Calculated properties

Crystal & Symmetry & Case & Method & Remark & Result \\
\hline
indium gallium aluminum antimonide In$_2$Ga$_3$AlSb$_6$ & P-4m2 & Ge dopant on a Sb site ($\mathrm{Ge_{Sb}}$) (site 1 of 3), 1 in 12 & HSE06 & - & calculated widest gap near the Fermi level 0.545 eV; calculated gap between filled and empty levels 0.000 eV \\
Zn$_3$As$_2$O$_8$ & P-1 & - & PBEsol & - & formation energy -1.39 eV per atom \\
SrSbO$_2$Cl(100) surface & Cmcm & 5.6 Å film & HSE12 & - & calculated smallest direct gap 3.498 eV \\
Ti-Ag-Al compound TiAgAl$_2$ & P4/mmm & neutral Ti monovacancy ($\mathrm{V_{Ti}}$), 32-atom cell & SCAN+rVV10 & - & density of states within about 0.4 eV of the Fermi level 0.446 states/eV per atom \\
ZrRh3Zn2 & P-3m1 & - & PBEsol & - & elastic constant C33 328.5 GPa; elastic constant C44 62.30 GPa; Poisson's ratio (Hill average) 0.340; longitudinal speed of sound in a polycrystal 5.326 km/s; transverse speed of sound in a polycrystal 2.626 km/s; elastic Debye temperature 360.4 K \\
ordered Ta$_{0.5}$Nb$_{0.5}$Ru$_2$Rh & P4/mmm & - & r2SCAN+rVV10 & - & density of states within about 0.4 eV of the Fermi level 0.905 states/eV per atom \\
ordered Ga$_{1.5}$Al$_{0.5}$Se$_{0.5}$Te$_{2.5}$ & Cm & - & GAM & doubtful: it includes the strain energy of another functional's geometry & formation energy -0.23 eV per atom \\
hexagonal iron germanide & P6/mmm & Al dopant on a Fe site ($\mathrm{Al_{Fe}}$), 1 in 18 & r2SCAN & - & density of states within about 0.4 eV of the Fermi level 0.530 states/eV per atom; spin polarisation near the Fermi level -8.58 %; net spin moment of the cell 37.6 μB; largest spin moment on one atom 2.591 μB \\
Pd-Zn compound Pd$_2$Zn$_5$ & P4/mbm & (100) surface plane, 4.4 Å film & r2SCAN & - & density of states within about 0.2 eV of the Fermi level 0.310 states/eV per atom \\
SnPt4S10 & C2/m & - & TASK & - & calculated widest gap near the Fermi level 1.387 eV; calculated gap between filled and empty levels 1.387 eV \\
Mg-Zn-Ga compound MgZnGa & P-6m2 & (11-20) surface plane, 8.7 Å film & PBEsol & - & work function 4.22 eV \\
HgBa$_2$AsP & Cmc2$_1$ & - & HSE06 & - & formation energy -1.00 eV per atom \\